Computed values

crystal; space group; functional; remark; result
rhombohedral BiScSe3; #160; HSE06 + spin-orbit coupling; -; "undoped conductivity over relaxation time (300 K) 4.5e-06 ×10¹⁸ per Ω m s; undoped conductivity over relaxation time (600 K) 0.0056 ×10¹⁸ per Ω m s; undoped conductivity over relaxation time (900 K) 0.079 ×10¹⁸ per Ω m s"
rhombohedral GeMg4Sn; #166; HSE06 + spin-orbit coupling; -; "undoped conductivity over relaxation time (a, 300 K) 0.16 ×10¹⁸ per Ω m s; undoped conductivity over relaxation time (a, 600 K) 1.6 ×10¹⁸ per Ω m s; undoped conductivity over relaxation time (a, 900 K) 4.9 ×10¹⁸ per Ω m s; undoped conductivity over relaxation time (c, 300 K) 0.060 ×10¹⁸ per Ω m s; undoped conductivity over relaxation time (c, 600 K) 0.72 ×10¹⁸ per Ω m s; undoped conductivity over relaxation time (c, 900 K) 2.7 ×10¹⁸ per Ω m s"
monoclinic AsGeSe; #12; r2SCAN + spin-orbit coupling; The undoped crystal's own electrons and holes change the coefficient by 10 μV/K or more up to 10¹⁸ per cm³ at 600 K and up to 10¹⁹ at 900 K, and the second set's often at heavier doping and lower temperature too. Those values, of which some even have their sign reversed, hang on the gap, and on giving electrons and holes the same relaxation time. r2SCAN usually makes a gap too narrow. HSE06 gives these bands a gap of 1.06 eV; "undoped conductivity over relaxation time (600 K) 0.024 ×10¹⁸ per Ω m s; undoped conductivity over relaxation time (900 K) 0.36 ×10¹⁸ per Ω m s"
monoclinic MgPTe3; #12; HSE06 + spin-orbit coupling; -; undoped conductivity over relaxation time (900 K) 0.0015 ×10¹⁸ per Ω m s
Ca2Sn; Pnma; r2SCAN + spin-orbit coupling; The undoped crystal's own electrons and holes change the coefficient by 10 μV/K or more up to 10¹⁹ per cm³ at 600 K and up to 10²⁰ at 900 K, and the second set's often at heavier doping and lower temperature too. Those values, of which some even have their sign reversed, hang on the gap, and on giving electrons and holes the same relaxation time. r2SCAN usually makes a gap too narrow. HSE06 gives these bands a gap of 0.37 eV; "undoped conductivity over relaxation time (300 K) 0.0049 ×10¹⁸ per Ω m s; undoped conductivity over relaxation time (600 K) 0.26 ×10¹⁸ per Ω m s; undoped conductivity over relaxation time (900 K) 1.3 ×10¹⁸ per Ω m s"
triclinic Ba2SSe3; #1; r2SCAN + spin-orbit coupling; The undoped crystal's own electrons and holes change the coefficient by 10 μV/K or more up to 10¹⁹ per cm³ at 900 K, and the second set's often at heavier doping and lower temperature too. Those values, of which some even have their sign reversed, hang on the gap, and on giving electrons and holes the same relaxation time. r2SCAN usually makes a gap too narrow. HSE06 gives these bands a gap of 1.67 eV; "undoped conductivity over relaxation time (600 K) 0.00085 ×10¹⁸ per Ω m s; undoped conductivity over relaxation time (900 K) 0.046 ×10¹⁸ per Ω m s"
hexagonal antiperovskite Ba3BiN; -; r2SCAN + spin-orbit coupling; The undoped crystal's own electrons and holes change the coefficient by 10 μV/K or more up to 10¹⁸ per cm³ at 900 K, and the second set's often at heavier doping and lower temperature too. Those values hang on the gap, and on giving electrons and holes the same relaxation time. r2SCAN usually makes a gap too narrow. HSE06 gives these bands a gap of 0.99 eV; "undoped conductivity over relaxation time (a, 600 K) 0.0029 ×10¹⁸ per Ω m s; undoped conductivity over relaxation time (a, 900 K) 0.067 ×10¹⁸ per Ω m s; undoped conductivity over relaxation time (c, 600 K) 0.0014 ×10¹⁸ per Ω m s; undoped conductivity over relaxation time (c, 900 K) 0.033 ×10¹⁸ per Ω m s"
monoclinic AgGaMgSe3; #8; HSE06 + spin-orbit coupling; -; "undoped conductivity over relaxation time (best conducting, 900 K) 0.0037 ×10¹⁸ per Ω m s; undoped conductivity over relaxation time (second, 900 K) 0.0018 ×10¹⁸ per Ω m s; undoped conductivity over relaxation time (third, 900 K) 0.0014 ×10¹⁸ per Ω m s"
CuIn4SbS8; R3m; HSE06 + spin-orbit coupling; -; "undoped conductivity over relaxation time (300 K) 0.0040 ×10¹⁸ per Ω m s; undoped conductivity over relaxation time (600 K) 0.29 ×10¹⁸ per Ω m s; undoped conductivity over relaxation time (900 K) 1.3 ×10¹⁸ per Ω m s"
tetragonal CZTS; #112; r2SCAN + spin-orbit coupling; The undoped crystal's own electrons and holes change the coefficient by 10 μV/K or more up to 10¹⁸ per cm³ at 600 K and up to 10¹⁹ at 900 K, and the second set's often at heavier doping and lower temperature too. Those values, of which some even have their sign reversed, hang on the gap, and on giving electrons and holes the same relaxation time. r2SCAN usually makes a gap too narrow. HSE06 gives these bands a gap of 1.28 eV; "undoped conductivity over relaxation time (a, 300 K) 0.00022 ×10¹⁸ per Ω m s; undoped conductivity over relaxation time (a, 600 K) 0.057 ×10¹⁸ per Ω m s; undoped conductivity over relaxation time (a, 900 K) 0.45 ×10¹⁸ per Ω m s; undoped conductivity over relaxation time (c, 300 K) 0.00024 ×10¹⁸ per Ω m s; undoped conductivity over relaxation time (c, 600 K) 0.057 ×10¹⁸ per Ω m s; undoped conductivity over relaxation time (c, 900 K) 0.43 ×10¹⁸ per Ω m s"
cubic LiMg2Tl; #225; HSE06 + spin-orbit coupling; -; "undoped conductivity over relaxation time (300 K) 310 ×10¹⁸ per Ω m s; undoped conductivity over relaxation time (600 K) 310 ×10¹⁸ per Ω m s; undoped conductivity over relaxation time (900 K) 320 ×10¹⁸ per Ω m s"
monoclinic Ag2Ba2HfSe5; #12; r2SCAN + spin-orbit coupling; The undoped crystal's own electrons and holes change the coefficient by 10 μV/K or more up to 10¹⁸ per cm³ at 600 K and up to 10¹⁹ at 900 K, and the second set's often at heavier doping and lower temperature too. Those values, of which some even have their sign reversed, hang on the gap, and on giving electrons and holes the same relaxation time. r2SCAN usually makes a gap too narrow. HSE06 gives these bands a gap of 0.85 eV; "undoped conductivity over relaxation time (300 K) 0.00031 ×10¹⁸ per Ω m s; undoped conductivity over relaxation time (600 K) 0.058 ×10¹⁸ per Ω m s; undoped conductivity over relaxation time (900 K) 0.42 ×10¹⁸ per Ω m s"
monoclinic AsAuGe; #5; r2SCAN + spin-orbit coupling; The undoped crystal's own electrons and holes change the coefficient by 10 μV/K or more up to 10¹⁹ per cm³ at 600 K and up to 10²⁰ at 900 K, and the second set's often at heavier doping and lower temperature too. Those values hang on the gap, and on giving electrons and holes the same relaxation time. r2SCAN usually makes a gap too narrow. HSE06 gives these bands a gap of 0.46 eV; "undoped conductivity over relaxation time (300 K) 0.012 ×10¹⁸ per Ω m s; undoped conductivity over relaxation time (600 K) 0.54 ×10¹⁸ per Ω m s; undoped conductivity over relaxation time (900 K) 2.7 ×10¹⁸ per Ω m s"
Mg2HfZrN4; P2/m; r2SCAN + spin-orbit coupling; -; "undoped conductivity over relaxation time (best conducting, 900 K) 0.0016 ×10¹⁸ per Ω m s; undoped conductivity over relaxation time (second, 900 K) 0.0016 ×10¹⁸ per Ω m s; undoped conductivity over relaxation time (third, 900 K) 0.0015 ×10¹⁸ per Ω m s"
orthorhombic BaC2Ni; #38; HSE06 + spin-orbit coupling; -; "undoped conductivity over relaxation time (a, 600 K) 0.0033 ×10¹⁸ per Ω m s; undoped conductivity over relaxation time (a, 900 K) 0.078 ×10¹⁸ per Ω m s; undoped conductivity over relaxation time (b, 600 K) 0.0059 ×10¹⁸ per Ω m s; undoped conductivity over relaxation time (b, 900 K) 0.14 ×10¹⁸ per Ω m s; undoped conductivity over relaxation time (c, 600 K) 0.0060 ×10¹⁸ per Ω m s; undoped conductivity over relaxation time (c, 900 K) 0.14 ×10¹⁸ per Ω m s"
stannite Ag2CdGeSe4; -; r2SCAN + spin-orbit coupling; The undoped crystal's own electrons and holes change the coefficient by 10 μV/K or more up to 10¹⁹ per cm³ at 600 K and up to 10²⁰ at 900 K, and the second set's often at heavier doping and lower temperature too. Those values, of which some even have their sign reversed, hang on the gap, and on giving electrons and holes the same relaxation time. r2SCAN usually makes a gap too narrow. HSE06 gives these bands a gap of 0.81 eV; "undoped conductivity over relaxation time (a, 300 K) 0.0074 ×10¹⁸ per Ω m s; undoped conductivity over relaxation time (a, 600 K) 0.28 ×10¹⁸ per Ω m s; undoped conductivity over relaxation time (a, 900 K) 1.1 ×10¹⁸ per Ω m s; undoped conductivity over relaxation time (c, 300 K) 0.0052 ×10¹⁸ per Ω m s; undoped conductivity over relaxation time (c, 600 K) 0.21 ×10¹⁸ per Ω m s; undoped conductivity over relaxation time (c, 900 K) 0.91 ×10¹⁸ per Ω m s"